{"compound": "MgPtTe", "space_group": "F-43m", "method": "r2SCAN", "computed band gap Eg [eV]": 0.00}